Simulation summary

Mo2WS6 [Cm, monoclinic]
functional: r2SCAN
remark: doubtful: it includes the strain energy of another functional's geometry
energy of mixing ΔE_mix (reference states: MoS2 and WS2, both in space group R3m): -1.827 meV per atom

MoW2S6 [Cm]
functional: LDA
remark: doubtful: it includes the strain energy of another functional's geometry
energy of mixing ΔE_mix (reference states: MoS2 and WS2, both in space group R3m): -2.130 meV per atom